Computed values

Calculations on W(CO)5 on W(110) with RPBE//rev-vdW-DF2 (remark: the same calculation in rev-vdW-DF2 missed its lab check) yield a formation energy referenced to solid W and gas-phase CH4, H2O and H2 of 7.20 eV. With RPBE//rev-vdW-DF2, we obtain for CHCHCO on Co(0001) (remark: the same calculation in rev-vdW-DF2 missed its lab check) a formation energy w.r.t. CH4(g) + H2O(g) + H2(g) of 5.06 eV.